When CdNiC2O6 (R-3) is calculated with r²SCAN, the magnetization M is 0.20 Bohr magnetons per atom.